Calculated properties

## HfVGa in P4/nmm
WC results
remark: doubtful: it includes the strain energy of another functional's geometry
heat of formation: -0.35 eV per atom

## tetragonal TiPtAuAg in #119
EAM (force field) results
elastic stiffness constant C44: 49.73 GPa
Poisson's ratio (Hill): 0.398
longitudinal wave velocity of the polycrystalline aggregate: 3.710 km s⁻¹
shear sound speed (polycrystalline): 1.524 km s⁻¹
θ_D from the mean sound velocity: 201.9 K

## orthorhombic Mg3Cu2Zn in #65
HSE06 hybrid DFT results
calculated band gap: 0.00 eV

## LaY2LuO6 in P3m1, -1.5% biaxial strain in the (0001) plane
DFT (PBEsol) results
volume per atom: 13.6 Å^3/atom

## TiMnRu2 in P4/mmm
DFT (PBEsol) results
elastic stiffness constant C12: 126.8 GPa
elastic stiffness constant C13: 172.4 GPa
elastic stiffness constant C33: 364.4 GPa
elastic stiffness constant C44: 134.6 GPa
largest local magnetic moment (spin contribution): 3.026 Bohr magnetons
Poisson's ratio (Hill): 0.285

## InB3P2As2 in Cm
DFT (PBEsol) results
volume per atom: 15.5 Å^3/atom

## orthorhombic Ti4N3 in #65, uniaxial [010] strain of -0.75%
HSEsol results
calculated band gap: 0.00 eV

## trigonal W3MoS3Se5 in #156, biaxially strained by -1% in the (0001) plane
PET-OMAD-S+D3(BJ) (machine-learned potential) results
lowest zone-center optical phonon frequency (negative if imaginary): 22.35 cm⁻¹